DFT results

Compound & Symmetry & Method & Result \\
\hline
Sc2CoNi3 & R-3m & r2SCAN meta-GGA & states at the Fermi level per eV per atom of its element (Sc 3d) 0.43; states at the Fermi level per eV per atom of its element (Co 3d) 0.74; states at the Fermi level per eV per atom of its element (Ni 3d) 0.43 \\
Ta3Mo2Fe & P4/mmm & r2SCAN meta-GGA & states at the Fermi level per eV per atom of its element (Ta 5d) 0.37; states at the Fermi level per eV per atom of its element (Mo 4d) 0.59; states at the Fermi level per eV per atom of its element (Fe 3d) 0.51 \\
BaAsF & C2/m & r²SCAN+rVV10 & states at the Fermi level per eV per atom of its element (Ba 5d) 0.051; states at the Fermi level per eV per atom of its element (As 4s) 0.024; states at the Fermi level per eV per atom of its element (As 4p) 0.21; states at the Fermi level per eV per atom of its element (F 2p) 0.003 \\
CoVS2 & Pnma & r2SCAN meta-GGA & states at the Fermi level per eV per atom of its element (Co 3d) 0.69; states at the Fermi level per eV per atom of its element (V 3d) 0.61; states at the Fermi level per eV per atom of its element (S 3p) 0.075 \\
BaRh3Pb6 & Cmcm & r2SCAN meta-GGA & states at the Fermi level per eV per atom of its element (Ba 5d) 0.33; states at the Fermi level per eV per atom of its element (Rh 4d) 0.51; states at the Fermi level per eV per atom of its element (Pb 6s) 0.056; states at the Fermi level per eV per atom of its element (Pb 6p) 0.31 \\
YbCr2Al20 & Fd-3m & r2SCAN meta-GGA & states at the Fermi level per eV per atom of its element (Yb 5d) 0.34; states at the Fermi level per eV per atom of its element (Yb 4f) 0.47; states at the Fermi level per eV per atom of its element (Cr 3d) 0.87; states at the Fermi level per eV per atom of its element (Al 3p) 0.19 \\
CaYSc & C2/m & r2SCAN meta-GGA & states at the Fermi level per eV per atom of its element (Ca 3d) 0.40; states at the Fermi level per eV per atom of its element (Y 4d) 0.97; states at the Fermi level per eV per atom of its element (Sc 3d) 0.93 \\
SrCaNi8Sn4 & I422 & r2SCAN meta-GGA & states at the Fermi level per eV per atom of its element (Sr 4d) 0.39; states at the Fermi level per eV per atom of its element (Ca 3d) 0.30; states at the Fermi level per eV per atom of its element (Ni 3d) 0.67; states at the Fermi level per eV per atom of its element (Sn 5s) 0.051; states at the Fermi level per eV per atom of its element (Sn 5p) 0.42 \\
In2As & P-3m1 & r²SCAN+rVV10 & states at the Fermi level per eV per atom of its element (In 5s) 0.11; states at the Fermi level per eV per atom of its element (In 5p) 0.17; states at the Fermi level per eV per atom of its element (As 4s) 0.030; states at the Fermi level per eV per atom of its element (As 4p) 0.27 \\
Sr2Au6Si & Fm-3m & r2SCAN meta-GGA & states at the Fermi level per eV per atom of its element (Sr 4d) 0.33; states at the Fermi level per eV per atom of its element (Au 5d) 0.068; states at the Fermi level per eV per atom of its element (Si 3p) 0.45 \\
full-Heusler Ni2HfSn & Fm-3m & r2SCAN meta-GGA & states at the Fermi level per eV per atom of its element (Ni 3d) 0.49; states at the Fermi level per eV per atom of its element (Hf 5d) 0.55; states at the Fermi level per eV per atom of its element (Sn 5s) 0.015; states at the Fermi level per eV per atom of its element (Sn 5p) 0.20 \\
RhIrIn4 & P4/mmm & r2SCAN meta-GGA & states at the Fermi level per eV per atom of its element (Rh 4d) 0.55; states at the Fermi level per eV per atom of its element (Ir 5d) 0.58; states at the Fermi level per eV per atom of its element (In 5s) 0.034; states at the Fermi level per eV per atom of its element (In 5p) 0.32 \\